compound & system & functional & remark & IR intensity per cell with the field normal to the surface [km/mol] \\
\hline
pristine Ru(0001) & band of the C-H stretch of CH3 bonded to N (the 5th highest in wavenumber of 7 such; 2 modes per cell) at the reacting site after the step Ta(NMe2)5 → Ta(NMe2)4* + NMe2*, 1.0 nm² per periodic cell & rev-vdW-DF2 & not checked against measurements; the product may have lower forms & 0.6 \\
α-cristobalite SiO2(101) with 4.9 single silanols per nm² & band of the bend of OH bonded to Si (mixed with the Si-O stretch of OH bonded to Si; motion of the slab's own bonds; the higher in wavenumber of 2 such; 2 modes per cell) at the reacting site before the step O-SiMe3* + MoO2Cl2 → O-MoO2Cl* + SiMe3Cl (earlier: SiMe3(NMe2) binds at O-H and loses NMe2 as HNMe2), 1.6 nm² cell & rev-vdW-DF2 & not checked against measurements & 14 \\